Q: What does LDA give for Nb6AgHg3 [Amm2]?
A: The mean density of states in a window of roughly ±0.4 eV centred on EF is 0.639 states/eV per atom.

Task: estimate the GGA-PBEsol result for the (110) surface of Ag2CuAl4 [Imm2] (11.3 Å film).
Answer: vacuum work function 4.4 eV